Computed values

* HfTeSe (P3m1, #156), S atom occupying a Se lattice site (S$_{\mathrm{Se}}$), sublattice concentration 1/9: LAK density of states within about 0.4 eV of the Fermi energy 0.142 states/eV per atom